## rock-salt LaP (Fm-3m), +1.2% biaxial strain in the (001) plane
PET-OMat-S (machine-learned potential) results
E(ε) − E(0): 4.016 meV atom⁻¹
direction-averaged in-plane stress σip (positive for tension): 1.903 GPa

## AlInSc3N5 (Imm2), under biaxial strain of -1.5% in the (001) plane
DFT (PBE) results
E(ε) − E(0): 7.351 meV atom⁻¹
direction-averaged in-plane stress σip (positive for tension): -6.883 GPa